DFT results

r2SCAN predicts that the 193Ir Mössbauer spectrum of CaIrSi2 (space group Cmcm) has an isomer shift against Ir metal (Ir) of 0.96 mm/s.